At the rev-vdW-DF2 level, the band of the umbrella of CH3 bonded to Si (3 modes per cell) at the reacting site after the step Hf-O-H* + SiMe3(NMe2) → Hf-O-SiMe3* + HNMe2 (earlier: HfCl4 binds at O-H and loses Cl as HCl, then H2O replaces the grafted group's Cl with OH, releasing HCl (three times)) on low-cristobalite SiO2(101) (single-silanol coverage: 4.9 nm⁻²) (1.6 nm² surface cell) (remark: such values missed their lab check in r2SCAN+rVV10; another conformer than in r2SCAN+rVV10; the product may have lower forms) shows a harmonic wavenumber (intensity-weighted mean) of 1237 cm-1.